crystal	system	functional	remark	result
S/Cu(100) with 1.0 S atoms nm⁻² adsorbed on the originally clean surface	reaction H2S(g) → S(surface) + H2(g), 1.01 nm² supercell	rev-vdW-DF2//r²SCAN+rVV10	r2SCAN+rVV10 missed its lab check	coverage-averaged reaction energy, 0 → this coverage -1.70 eV
initially bare Ir(100), after adsorbing 6.8 Cl per nm²	reaction HCl(g) → Cl(surface) + 1/2 H2(g), 1.18 nm² cell	RPBE//r²SCAN+rVV10	r2SCAN+rVV10 missed its lab check	coverage-averaged reaction energy, 0 → this coverage -0.63 eV
initially bare Ru(10-10), after adsorbing 4.4 S per nm²	reaction H2S(g) → S(surface) + H2(g), 0.92 nm² cell	RPBE//r²SCAN+rVV10	r2SCAN+rVV10 missed its lab check; r2SCAN+rVV10's magnetism here may be an artefact	coverage-averaged reaction energy, 0 → this coverage -2.22 eV
initially clean Si(111)-(2×2) adatom–rest-atom surface after adsorption of 19.5 F atoms per nm²	reaction HF(g) → F(surface) + 1/2 H2(g), 1.53 nm² supercell	RPBE//r²SCAN+rVV10	r2SCAN+rVV10 missed its lab check on metals; a rebuilt layer, which a real surface needn't reach	coverage-averaged reaction energy, 0 → this coverage -1.20 eV
4H-SiC(0001), with one H on each top Si atom, after replacing 9.2 H per nm² by I	reaction H(surface) + HI(g) → I(surface) + H2(g), 0.98 nm² cell	(RPA+rSE)@PBEsol//r²SCAN+rVV10	r2SCAN+rVV10 missed its lab check on metals; a rebuilt layer, which a real surface needn't reach; on the hexagonally stacked one of this polytype's two terraces	coverage-averaged reaction energy, 0 → this coverage 0.18 eV
O adsorbed on clean GaAs(110), coverage 26.6 nm⁻²	reaction O(g) → O(surface), 1.35 nm² supercell	RPBE//r²SCAN+rVV10	r2SCAN+rVV10 missed its lab check on metals; a rebuilt layer, which a real surface needn't reach	coverage-averaged reaction energy, 0 → this coverage -4.85 eV
clean (101̄0) surface of GaN following HBr adsorption to a coverage of 3.0 molecules/nm²	reaction HBr(g) → HBr(surface, split or whole), 0.99 nm² supercell	r²SCAN+rVV10	not checked against measurements	coverage-averaged reaction energy, 0 → this coverage -3.35 eV; ΔEr averaged over the coverage interval starting at 2.0 nm⁻² and ending at this coverage -3.11 eV
NH₂/H-terminated AlN(101̄0) (NH₂ on every top Al, H on every top N) with 1.1 NH₂ nm⁻² exchanged for Br	reaction NH2(surface) + 1/2 Br2(g) → Br(surface) + 1/2 N2(g) + H2(g), 0.93 nm² supercell	rev-vdW-DF2//r²SCAN+rVV10	not checked against measurements	coverage-averaged reaction energy, 0 → this coverage -0.50 eV